GdCuOSe [P4/nmm], As replacing Se (As_Se), 1 in 8 by GGA-PBEsol (remark: doubtful) -> total magnetic moment per cell 55.67 μ_B, maximum spin magnetic moment on a single atom 6.830 μ_B
B2NP [Pmc21], (110)-oriented surface, 7.5 Å film by HSE06 -> specific surface energy 0.49 J m-2
Sc8ZrN6 [R-3], O replacing N (O_N), 5.56% O by r²SCAN (remark: doubtful: the average over energy may be far from the value at the Fermi level itself, and can even change the other way) -> density of states within about 0.4 eV of the Fermi energy 0.387 states/eV per atom
Ag2SiTe3 [Imm2] by PET-OMat-S (machine-learned potential) -> Voigt–Reuss–Hill shear modulus 12.72 GPa, Young's modulus (Voigt–Reuss–Hill average) 34.42 GPa, Hill-averaged Poisson ratio 0.353, longitudinal wave velocity of the polycrystalline aggregate 3.182 km s⁻¹, isotropic aggregate VS 1.516 km s⁻¹, ΘD (elastic) 161.0 K